DFT results

## hexagonal SiC (silicon carbide) in P63mc, #186, Li_i at a pure-edge threading dislocation with b = 1/3⟨11-20⟩, 4H form, slip vector 1/3⟨11-20⟩ on (1-100), line sense along [0001], best core structure found by energy, defect repeat distance along the line 10.1 Å
DFT-r2SCAN results
distance between lithium and its closest atom in the bulk, charge +1: 1.89 angstrom
q_Löwdin(Li), bulk, defect charge +1: 0.79 e

## OH-terminated α-cristobalite SiO2(101), 4.9 single SiOH/nm², reaction O-Ni(C5H5)* + H2 → O-NiH* + CpH (co-reactant's ligand exchange; following O-H* + NiCp2 → O-Ni(C5H5)* + CpH; the grafted Ni is bonded to one O of the surface), slab model with a 1.63 nm² lateral cell
transition-state theory on ωB97M-V//r²SCAN+rVV10 results
remark: r2SCAN+rVV10 missed its lab check on barriers; a spin crossing wasn't calculated; the products lie above the transition state
log10 of the reaction rate per free site in s⁻¹ from the gas at 1 Torr and 100 °C: -14.6
log10 of the reaction rate per free site in s⁻¹ from the gas at 1 Torr and 200 °C: -10.8
log10 of the reaction rate per free site in s⁻¹ from the gas at 1 Torr and 300 °C: -8.4
log10 of the reaction rate per free site in s⁻¹ from the gas at 1 Torr and 400 °C: -6.7

## InP (indium phosphide), P-on-In antisite, q = +1, point group Td
RPBE at r²SCAN's lattice results
remark: the structure changed as it relaxed; the cell may be too small
⟨d(P–P)⟩ over 4 P neighbors of the defect P (64-site cell, single k-point): 2.333 angstrom

## N on O's site with added H near the interface of amorphous Al2O3 on amorphous InGaZnO4, 2.5 Å into the amorphous InGaZnO4 from interface 1
DFT-r2SCAN results
remark: one site in one model; includes a wider rearrangement of the stack; the passivant doesn't stay bonded at the defect; an unsure charge correction; not checked against measurements
EB, positive when bound, relative to interstitial H 4.7 Å deep in amorphous InGaZnO4, EF = E_VBM of amorphous InGaZnO4: -0.43 eV
binding energy relative to interstitial H 4.7 Å into amorphous InGaZnO4, bound positive, midgap Fermi level of amorphous InGaZnO4: -0.43 eV

## OSG network (SiCOH) of composition Si32C16O48H32 whose bridging units are 25% CH2, reaction Si-O + CH3OH → Si-OCH3 + H-O of one molecule with one Si-O bond, at the TS for cleavage of one typical Si–O bond (length 1.62 Å, Si–O–Si angle 128°, Si center bound to 4 O, departing O to 2 Si)
r²SCAN+rVV10 results
remark: the glass is a bond-switching model
distance between the attacked Si and the leaving O: 2.14 angstrom
internuclear distance r between the attacked silicon and the oxygen of the attacking molecule: 1.69 angstrom
separation between the incoming molecule's O and the transferred H: 1.72 angstrom
distance between the leaving O and the transferred H: 0.98 angstrom

## amorphous Ga-Zn oxide (Ga:Zn = 1:2), O atom (bonded to 3 Zn; 2.95 Å from the defect) at an O vacancy holding one H (charge +1; as H on metal; the missing O was bonded to 1 Ga and 3 Zn; nearest metals Zn at 1.7 Å, Zn at 2.3 Å, Zn at 2.5 Å, Zn at 2.6 Å and Ga at 3.3 Å)
DFT-r2SCAN results
remark: not checked against measurements; a learned potential made the glass; includes a lasting rearrangement of the glass; without the cell's charged background, about 0.2 eV higher per unit of positive charge; with the core hole its sign may differ
O 1s binding energy shift without final-state effects, relative to the O average in the defect-free film: -0.40 eV
O 1s BE shift (initial state only, same atom, defective minus pristine): 0.09 eV

## amorphous In-Zn oxide (In:Zn = 1:2), In atom (bonded to 5 O; 3.88 Å from the defect) at an O vacancy (charge 0; the missing O was bonded to 1 In and 3 Zn; nearest metals Zn at 1.5 Å, Zn at 1.7 Å, Zn at 1.8 Å, In at 2.8 Å and In at 2.9 Å)
LAK on r²SCAN geometries results
remark: such values missed their lab check, which had only other elements; a learned potential made the glass
¹¹⁵In NQCC (C_Q): 159 MHz

## luzonite Ga3AlAs4 in P-43m, interstitial Ni, an ordered alloy
r²SCAN with HSE06 band edges results
remark: a lower state may be missing
zero-phonon line (ZPL) for electron capture at q = +1: 1.30 eV
dFC (electron capture, initial charge state +1): 0.14 eV
⟨ħω⟩ (e⁻ capture, initial q = +1): 26 meV
S (Huang–Rhys, lower bound) for e⁻ capture at q = +1: 5.3
classical NMP barrier (e⁻ capture, initial charge state +1): 2.40 eV
free-to-bound emission linewidth at 300 K (electron capture in charge state +1): 0.21 eV

## metal-ferroelectric-metal stack of (001)-oriented P4mm PbTiO3 and Rh(001) electrodes at zero bias, 16 cation planes thick, ending in TiO2 below and PbO above, fcc Rh strained to fit the film, abrupt single-domain model, polarized away from the top interface, planes counted from the interface that the polarization points away from
r²SCAN+rVV10 results
remark: not checked against measurements
plane-resolved DOS at E = EF in cation plane no. 7: 8.8e-05 per eV per cation
plane-resolved DOS at E = EF in cation plane no. 8: 4.1e-05 per eV per cation
plane-resolved DOS at E = EF in cation plane no. 9: 8.4e-05 per eV per cation
plane-resolved DOS at E = EF in cation plane no. 10: 0.0014 per eV per cation
plane-resolved DOS at E = EF in cation plane no. 11: 0.00079 per eV per cation
plane-resolved DOS at E = EF in cation plane no. 12: 0.085 per eV per cation

## Si0.5Ge0.5(100)-2×1 with 1 ML of H (one on every dimer atom), surface Ge atom (bonded to H and 2 Ge, and to Zn of the adsorbate; 0.1 Å above the adsorbate-free surface's top heavy atom) beside reacted ZnMe2 (split into CH3Zn (on Ge) and CH3 (on Si)), θ = 0.82 nm⁻²
r²SCAN on r²SCAN+rVV10 geometries results
remark: one random arrangement of the alloy; other products may be lower
Bader charge on Ge in the ground state: 0.16 e
Bader charge on Ge in the core-hole state, including the charge of the hole: -0.08 e

## surface reaction SiH3Cl* → SiH2Cl* + H* on CsCl-type RuSi (110), Ru/Si-terminated, carrying 14.4 Si per nm² beforehand, slab area 0.97 × 10⁻¹⁴ cm² per cell
rev-vdW-DF2 results
remark: this method missed its lab check on clean surfaces' barriers; it binds differently on the clean surface
change in transition-state energy from the clean surface, with both energies relative to the gas: 1.77 eV

## hexagonal Ti5Si3 (pentatitanium trisilicide) in P63/mcm, #193, vacancy-mediated Si self-diffusion jump, 3.97 Å hop along (0.39, 0.61, 0) in fractional coordinates
r²SCAN + a wind-force scattering model results
remark: this method missed its lab check; may be far off, as the crystal has few carriers; not relaxed in its magnetic state; another atom leaves its site on the way; its sign is often wrong in transition metals
wind effective valence times resistivity, K, with the current parallel to the atomic jump (negative sign for a wind force along the electron flow): 68 micro-ohm cm

## amorphous SiO_x (x = 1.75) in a supercell of composition Si40O70, one HF molecule, at one cell's bottleneck, in a ring of 8 Si and 7 O atoms, centred 2.09 Å from the nearest atom of the undisturbed glass, closest contact H to O 1.57 Å
r²SCAN on r²SCAN+rVV10 geometries results
remark: not checked against measurements; the glass is a bond-switching model; one of the path's saddles is unconfirmed, so the barrier may be too low
percolation barrier for permeation through the glass, measured from the free gas: 0.31 eV
activation energy for diffusion, from the most stable site to the top of the easiest path through the glass: 0.72 eV

## β-Si3N4(10-10) with 4.5 NH2 and 4.5 NH per nm², after replacing 4.5 NH2 per nm² by F, 1.32 nm² cell
rev-vdW-DF2//r²SCAN+rVV10 results
ΔV_vac relative to the unmodified surface, referenced to the bulk-like potential in the slab interior: 1.74 eV

## a-In-Ga-O (cation ratio In:Ga = 2:1), O atom (bonded to 3 In and 1 Ga; 3.55 Å from the defect) at an O vacancy holding one H (charge -1; as H on metal; the missing O was bonded to 4 In; nearest metals In at 2.0 Å, In at 2.2 Å, In at 2.4 Å, In at 2.6 Å and Ga at 3.4 Å)
HSE06 on r²SCAN geometries results
remark: such values missed their lab check; a learned potential made the glass; it may ionize in a larger cell; metals trap two of the electrons, and in HSE06 such forms are almost never as stable as charge +1; includes a lasting rearrangement of the glass
oxygen-17 quadrupolar coupling C_Q: 2.52 MHz

## F at the coincidence interface of Ir(111) with β-Si3N4(0001), one solute atom per 1.60 nm², matched at 25:3 surface cells, rotated by 30°, Si3N4 strained by 3.2% and 3.2%
RPBE results
remark: the same calculation in r2SCAN missed its lab check; an idealized interface, with no sites tried inside the Si3N4; the fracture surfaces are metastable
Rice-Wang change in work of separation per solute atom, solute on the Ir fracture surface (negative if embrittling): -0.03 eV

## adsorbate-free rutile-type SnO2(110), reaction Sn(OiPr)3* + iPrOH(g) → Sn(OiPr)4* + H* (on O) at a top Sn atom (originally bonded to 5 O), periodic surface cell, 1.29 nm² in area
RPBE//r²SCAN+rVV10 results
remark: not checked against measurements; a state may be metastable; sensitive to the slab's thickness
ΔE of ligand uptake: 0.73 eV

## protolytic elimination of HCl from Rh(CH3O)Cl2 + CH3OH to form Rh(CH3O)2Cl in the gas phase
r²SCAN-D4//ωB97X-D3(BJ) results
remark: the same calculation in ωB97M-V missed its lab check on transition metals' reaction enthalpies
heat of reaction ΔH at 298 K: 19.2 kJ mol⁻¹

## Si (silicon), substitutional Sn dopant adjacent to a substitutional N dopant, total magnetization (μB): 1 for q = 0, 0 for q = -1
HSE06 + one-dimensional multiphonon theory results
remark: such values missed their lab check badly, and real capture can be far faster
direct multiphonon-emission cross section for conduction-band electron capture at 300 K, q = 0: 6.3e-14 cm²
direct multiphonon-emission cross section for conduction-band electron capture at 150 K, q = 0: 1.2e-13 cm²
direct multiphonon-emission cross section for conduction-band electron capture at 450 K, q = 0: 4.3e-14 cm²
direct multiphonon electron capture coefficient at 300 K for the defect in charge state 0: 1.3e-06 cm³/s
activation energy of the electron capture cross-section near 300 K, charge state 0: -0.02 eV

## sixfold-coordinated site on the α-AlF3 (01-12) surface, reaction Al* + 3 F* + Al(CH3)3(g) → Al vacancy + AlF2(CH3)(g) + AlF(CH3)2(g) at a top Al atom (originally bonded to 6 F), periodic surface cell, 1.92 nm² in area
RPBE//r²SCAN+rVV10 results
remark: r2SCAN+rVV10 missed its lab check on which materials etch
overall reaction energy per removed atom: 2.89 eV

## hydroxylated α-Al2O3(1-102), with 4.1 terminal OH and 4.1 bridging OH per nm², etch step *Al + *OH + HF(g) + HF(g) → *Al-F + HF(g) + H2O(g) (HF turning OH into H2O, with a second HF as the proton's relay), 1.22 nm² cell
r²SCAN+rVV10 results
remark: the saddle covers only a later part of the step; charges from the smooth valence density
transition-state Bader charge q of the reacting aluminum atom: 2.51 e
transition-state Bader charge q of the reacting oxygen atom: -1.39 e

## HCl-assisted oxidation by H2O2 in water of the Si-Ge bond in a SiH(GeH3)(OH)-GeH3 cluster representing SiGe, extra explicit H2O: 3, etchant: 1 M and preassociated, oxidation: multistep
PBE0-D3(BJ)/SMD//B3LYP-D4 results
remark: this method missed its lab check; ωB97M-V's barriers for Ge and SiGe are far above those from measured etch rates
overall free-energy barrier ΔG‡ (25 °C, largest climb from the reactants or any earlier minimum): 81.4 kJ mol⁻¹
log10 of the pseudo-first-order Eyring rate constant per bond in s⁻¹ at 25 °C and 1 mol/L preassociated etchant: -1.5

## aqueous cleavage of the Si-Si bond of SiH(OH)-SiH2 in the ring SiH(OH)(SiH2)5 (a cluster model of amorphous silicon) by water, +3 explicit H2O, pure H2O, direct, no adduct
ωB97M-V/C-PCM//B3LYP-D4 results
remark: this method missed its lab check
relative Gibbs energy of the pre-reactive complex (25 °C, separated reactants as zero): 17.9 kJ mol⁻¹
ΔG(TS1) vs. separated reactants (Si-O forms, Si-Si breaks, H transfer, 25 °C): 101.7 kJ mol⁻¹
ΔG of the intermediate vs. separated reactants (bond broken, new group bound to the center, 25 °C): 90.0 kJ mol⁻¹
Gibbs free energy of TS2 (2 H transfers) relative to the separated reactants at 25 °C: 89.8 kJ mol⁻¹
Gibbs energy ΔG of the post-reactive complex relative to the reactants at infinite separation (25 °C): -74.0 kJ mol⁻¹

## cubic GaSb (gallium antimonide) in F-43m, #216, (111) biaxial tension, equal in-plane strains, zero out-of-plane normal stress
DFT-r2SCAN results
length of the most stretched Ga–Sb bond at 10% biaxial strain: 2.851 angstrom
length of the most stretched Ga–Sb bond at 12% biaxial strain: 2.894 angstrom
length of the most stretched Ga–Sb bond at 14% biaxial strain: 2.938 angstrom
length of the most stretched Ga–Sb bond at 16% biaxial strain: 2.982 angstrom
length of the most stretched Ga–Sb bond at 18% biaxial strain: 3.027 angstrom
length of the most stretched Ga–Sb bond at 20% biaxial strain: 3.070 angstrom